{"formula": "Ga at the bcc Mo Σ9 (221)[1-10] symmetric tilt GB", "case": "solute on the roomiest Mo site, 0.89 nm² of boundary per solute atom", "xc": "r2SCAN meta-GGA", "remark": "this method missed its lab check", "E_seg vs. substitutional solute in bulk Mo (E_seg < 0: segregation favored) [eV]": -0.31}